{"compound": "Cl1 H2 I3 Lu1 Sc1", "space_group": "P3m1", "method": "r2SCAN+D3(BJ)", "volume [Å³ per atom]": 22.8}
{"compound": "Ag1 Al1 Pd1 Zn1", "space_group": "P4̄3m", "method": "MACE-MPA-0 (machine-learned potential)", "transverse speed of sound in a polycrystal [km/s]": 1.822, "elastic Debye temperature [K]": 246.7}
{"compound": "Mg1 S1", "space_group": "R3m", "method": "DFT (r2SCAN)", "elastic constant C13 [GPa]": 41.10, "elastic constant C33 [GPa]": 93.38, "elastic constant C44 [GPa]": 19.32, "Poisson's ratio (Hill average)": 0.342, "longitudinal speed of sound in a polycrystal [km/s]": 6.530, "transverse speed of sound in a polycrystal [km/s]": 3.197}
{"compound": "Mo3 S1 Se7 Ta1", "space_group": "Pm", "method": "DFT (PBEsol)", "remark": "doubtful: it includes the strain energy of another functional's geometry", "formation energy [eV per atom]": -0.77}
{"compound": "TiSn2Pt2S10", "space_group": "P3m1", "method": "mBEEF", "mean electron effective mass [electron masses]": 1.15}
{"compound": "Al3 As1 B3 N3 P2", "space_group": "P1", "method": "PET-OMat-S (machine-learned potential)", "volume [Å³ per atom]": 12.1}
{"compound": "Cd5 Mg2 S5 Se2", "space_group": "R3m", "method": "PET-OMAD-S (machine-learned potential)", "bulk modulus [GPa]": 72}
{"compound": "La3Y2LuO9", "space_group": "P3m1", "system": "-1.5% biaxial strain in the (10-10) plane", "method": "HSE06+BSE", "refractive index at 589 nm with excitons": 2.159}